Simulation summary

substitutional W at the Ti site 1.0 Å below the Si-terminated C54-TiSi2(111) surface (unit cell with a < b < c) was studied in rev-vdW-DF2 (remark: the clean surface is partly reconstructed), where its W–Ti nearest-neighbour distance equals 3.13 Å.